Simulation summary

[MACE-MPA-0 (machine-learned potential)] trirutile-type magnesium tantalate(100) slab, 7.1-Å-thick slab: surface energy σ = 0.99 J/m2
[non-SCC DFTB (tight binding)] stishovite (silica), (100)-oriented surface, 4.2-Å-thick slab: surface energy σ = 0.93 J/m2 [experiment: SiO2 (phase not stated): mean surface energy = 0.287 J/m² (surface free energy in vacuo)]
[PBE+D3(BJ)] Ba2 Cu1 O3(001) slab [Immm], 19.4-Å-thick slab (remark: doubtful: it includes the strain energy of another functional's geometry): surface energy σ = 0.64 J/m2
[revPBE] rutile WO2 [P42/mnm], (100) surface, 12.5 Å film (remark: doubtful: it includes the strain energy of another functional's geometry): surface energy σ = 1.39 J/m2
[PET-OMAD-S (machine-learned potential)] Ga2NAs [P3m1], (11-20) surface, 7.3 Å film: surface energy σ = 0.14 J/m2
[r²SCAN] L11 PtPd [R-3m], (11-20) surface, 9.8 Å film (remark: doubtful: it includes the strain energy of another functional's geometry): surface energy σ = 1.97 J/m2
[PET-OMat-S (machine-learned potential)] tetragonal tungsten disilicide(110) slab [I4/mmm], 11.3-Å-thick slab: surface energy σ = 2.04 J/m2
[PBEsol] As1 Ba1 Fe2 P1(100) slab [I4mm], 3.8-Å-thick slab: surface energy σ = 1.36 J/m2
[rev-vdW-DF2] AlB2-type LuB2 [P6/mmm], (11-20) surface, 9.6 Å film (remark: doubtful: it includes the strain energy of another functional's geometry): surface energy σ = 2.78 J/m2
[PBE] Ir6 Ru1(100) slab [C2/m], 12.7-Å-thick slab (remark: doubtful: it includes the strain energy of another functional's geometry): surface energy σ = 3.12 J/m2
[rSCAN] Ce1 Ir2 P2(100) slab [P4/nmm], 8.2-Å-thick slab (remark: doubtful: it includes the strain energy of another functional's geometry): surface energy σ = 1.30 J/m2
[PBE] Al1 Co1 Cu1(11-20) slab [P3m1], 4.0-Å-thick slab: surface energy σ = 1.54 J/m2
[PBE] Ge1 Pt2 Si1(100) slab [Pmma], 5.0-Å-thick slab: surface energy σ = 0.57 J/m2
[PBEsol] lithium aluminum disulfide (LiAlS2) [P3m1], (11-20)-oriented surface, 7.5-Å-thick slab: surface energy σ = 0.33 J/m2
[EAM (force field)] Ta1 W1(100) slab [C2/m], 11.2-Å-thick slab: surface energy σ = 2.66 J/m2
[PBE] B20 rhodium germanide(001) slab, 12.1-Å-thick slab (remark: doubtful: it includes the strain energy of another functional's geometry): surface energy σ = 1.04 J/m2
[AM05] Cu2 In1 Sb1(11-20) slab [P-6m2], 10.5-Å-thick slab: surface energy σ = 1.01 J/m2
[PBE] fluorite-type AuGa2(111) slab, 10.5-Å-thick slab (remark: doubtful: it includes the strain energy of another functional's geometry): surface energy σ = 0.65 J/m2
[PBE] Pd1 Si2 Ti1(010) slab [P2_1/m], 5.3-Å-thick slab: surface energy σ = 1.35 J/m2
[PBE] fluorite-type CoSi2 [Fm-3m], (110) surface, 5.7 Å film: surface energy σ = 1.67 J/m2
[revPBE] Hg2 La1(11-20) slab [P6/mmm], 5.0-Å-thick slab (remark: doubtful: it includes the strain energy of another functional's geometry): surface energy σ = 0.58 J/m2
[MACE-MPA-0 (machine-learned potential)] HfO2 [Pbca], (001) surface, 5.0 Å film (remark: doubtful): surface energy σ = 1.32 J/m2
[LDA] IrSbS [Pmn21], (100) surface, 3.8 Å film: surface energy σ = 1.13 J/m2
[LDA] face-centered cubic lithium metal(001) slab, 6.5-Å-thick slab (remark: doubtful: it includes the strain energy of another functional's geometry): surface energy σ = 0.59 J/m2